[HSE06@PBE] LiBGeO4 [I-4]: theoretical minimum direct band gap = 6.920 eV
[GW (G₀W₀@PBEsol)] In2AlSb3 [I-4m2]: theoretical minimum direct band gap = 0.766 eV